[PBEsol+SOC] rhombohedral LaB2C (No. 166): electronic DOS in a window of about ±0.4 eV centered on the Fermi energy = 0.301 states/eV per atom
[DFT (PBEsol)] orthorhombic Ga2B4AsSb5 (No. 25): electronic DOS in a window of about ±0.4 eV centered on the Fermi energy = 0.073 states/eV per atom, VRH shear modulus G = 57.91 GPa, aggregate Young's modulus Y (VRH) = 141.8 GPa, VRH Poisson's ratio = 0.224, theoretical Vickers hardness (H_v, empirical model) = 8.744 GPa, polycrystalline longitudinal sound velocity = 5.242 km/s
[r2SCAN meta-GGA] orthorhombic ordered ScHf3As0.5P1.5 (No. 38), lattice parameters set to Sc2Ti6AsP3 values: electronic DOS in a window of about ±0.4 eV centered on the Fermi energy = 0.491 states/eV per atom
[BEEF-vdW] trigonal Ti4TaS6Se4 (No. 156), lattice parameters set to TaSn4S6Se4 values: electronic DOS in a window of about ±0.4 eV centered on the Fermi energy = 0.589 states/eV per atom
[TM] trigonal Zn2Mg4STe5 (No. 156): electronic DOS in a window of about ±0.4 eV centered on the Fermi energy = 0.162 states/eV per atom
[DFT (PBEsol)] orthorhombic NiCu3Ru2W2 (No. 47): electronic DOS in a window of about ±0.4 eV centered on the Fermi energy = 0.761 states/eV per atom, total-energy difference E − E(ordered Fmmm) = -2.519 meV atom⁻¹
[TASK] URe2 (Cmcm), +1% biaxial strain in the (001) plane: electronic DOS in a window of about ±0.4 eV centered on the Fermi energy = 1.393 states/eV per atom
[HSE06 hybrid DFT] orthorhombic MnLa2KO5 (No. 71), up-up-down spin configuration (remark: doubtful: the run may have ended in a false, metastable or unconverged electronic or spin state): electronic DOS in a window of about ±0.4 eV centered on the Fermi energy = 0.107 states/eV per atom, spin polarisation near the Fermi level = 99.47 %, largest single-site spin moment (m_max) = 3.469 Bohr magnetons, E − E(FM start) = 135.5 meV per Mn atom
[r2SCAN+rVV10] trigonal MnSe2 (No. 164), parallel spins: electronic DOS in a window of about ±0.4 eV centered on the Fermi energy = 0.291 states/eV per atom, spin polarisation near the Fermi level = 76.78 %, largest single-site spin moment (m_max) = 3.433 Bohr magnetons [experimental value: MnSe2 (pyrite, Pa-3): ordered moment = 5 μB (for Mn)]
[OFR2] cubic Sn3Co13 (No. 221): electronic DOS in a window of about ±0.4 eV centered on the Fermi energy = 1.215 states/eV per atom, spin polarisation near the Fermi level = -68.96 %, largest single-site spin moment (m_max) = 1.963 Bohr magnetons
[vdW-DF-C09] Hf3Ti2Se7Te3 (P3m1), on the lattice of Hf3Zr2Se7Te3: electronic DOS in a window of about ±0.4 eV centered on the Fermi energy = 0.382 states/eV per atom
[vdW-DF-cx] orthorhombic SnZnCu2SeTe3 (No. 40): electronic DOS in a window of about ±0.4 eV centered on the Fermi energy = 0.169 states/eV per atom